First-principles data

[DFT (r2SCAN)] monoclinic RbSm(CO3)2 (space group C2/c, monoclinic), (001) slab, outermost layer O, subsurface O and O (remark: 4f levels left out): theoretical Eg,surf = 4.63 eV
[r2SCAN+rVV10] β-vanadium(V) oxide (space group P2_1/m, monoclinic), (102) slab, outermost layer O, subsurface V, O, O, O, 2 O, 2 V, 2 O, V and O: theoretical Eg,surf = 1.80 eV
[DFT (r2SCAN)] SrMnSbF (space group P4/nmm), (101) surface, ending in Sb over MnF: theoretical Eg,surf = 0.40 eV
[r2SCAN+rVV10] delta-germanium disulfide, (110) slab, outermost layer S, subsurface Ge: theoretical Eg,surf = 0.89 eV
[DFT (r2SCAN)] hexagonal Er3CuSiS7 (space group P6_3, hexagonal), (11-20) slab, outermost layer Er, subsurface ErS (remark: 4f levels left out): theoretical Eg,surf = 1.39 eV
[DFT (r2SCAN)] orthorhombic BaAu2P4 (space group Fddd, orthorhombic), (012) slab, outermost layer Au, subsurface P: theoretical Eg,surf = 0.00 eV
[r2SCAN+rVV10] tetragonal ZnInGaSe4 (space group I-4, tetragonal), (110) slab, outermost layer half a plane of InSe2, subsurface Se: theoretical Eg,surf = 1.26 eV
[DFT (r2SCAN)] trigonal thallium pyrovanadate (space group P-3m1, trigonal), (10-10) slab, outermost layer 2 Tl, subsurface O: theoretical Eg,surf = 2.66 eV
[DFT (r2SCAN)] calcium metaborate(I), (001) slab, outermost layer O, subsurface B: theoretical Eg,surf = 5.63 eV
[DFT (r2SCAN)] hexagonal Ba3Co(CN)3 (space group P6_3/m, hexagonal), (11-20) slab, outermost layer N, subsurface Ba, CN and Ba: theoretical Eg,surf = 0.79 eV
[DFT (r2SCAN)] monoclinic silver indium tungstate (space group P2/c, monoclinic), (010) slab, outermost layer 4 O, subsurface AgIn: theoretical Eg,surf = 2.41 eV
[DFT (r2SCAN)] LaMo2SbO9 (space group C2/c), (010) surface, ending in 2 Sb over 2 O, 2 O and 6 O: theoretical Eg,surf = 3.53 eV